1. ZrMnAs2 (I-42d): r²SCAN linear response, mean field molecular-field Néel point from a linear-response calculation 253 K
2. trigonal MnLiNaO2 (No. 156): r²SCAN calculated electronic band gap 1.6 eV
3. tetragonal uranium nitride bromide (No. 139): r²SCAN+rVV10 crystallographic density Dx 7.79 g/cm3, E_hull (compound itself excluded from the hull) 29 meV/atom, E_coh 5.90 eV/atom, density of states at the Fermi level 0.46 per eV per atom
4. trigonal Y2CI2 (No. 164): r²SCAN+D4 E_f -1.2 eV/atom
5. orthorhombic AuTlS2 (No. 47): r²SCAN+rVV10 crystallographic density Dx 7.89 g/cm3, E_coh 3.29 eV/atom, density of states at the Fermi level 0.094 per eV per atom
6. tetragonal MnMgGe (No. 129): GGA-PBE E_f 0.0 eV/atom
7. B2Se2S (Cmcm): HSE06+D3 net magnetic moment μ 0.0 μB/atom
8. monoclinic MoCrLiF6 (No. 15): GGA-PBE E_f -2.4 eV/atom